DFT (r2SCAN) run on amorphous InGaZnO_x (In/Ga/Zn molar ratio 1/3/6), metal atom (of those within 4 Å) whose 1s level changes most at an O vacancy (charge +2) (remark: such values missed their lab check; a learned potential made the glass; some sites aren't minima in HSE06; some sites include a lasting rearrangement of the glass) finished: ⁶⁷Zn nuclear quadrupole coupling constant C_Q (mean absolute value, 24 sites with Zn in that position) = 44.4 MHz, smallest magnitude of C_Q = e²qQ/h for ⁶⁷Zn among 24 sites where the species is Zn = 12.5 MHz, upper end of the range of ⁶⁷Zn C_Q magnitudes across 24 sites occupied by zinc = 58.7 MHz, 1σ spread in the magnitude of C_Q(⁶⁷Zn) across 24 Zn sites = 14.4 MHz, ⁶⁷Zn quadrupole coupling constant magnitude C_Q averaged over the 17 sites where the ⁶⁷Zn bonds to 3 O = 52.5 MHz, ⁶⁷Zn quadrupole coupling constant magnitude C_Q averaged over the 7 sites where the ⁶⁷Zn bonds to 4 O = 24.6 MHz